Calculated properties

ScPb2BiO6 (No. 225) by MACE-MPA-0 (machine-learned potential) => formation energy -1.72 eV atom⁻¹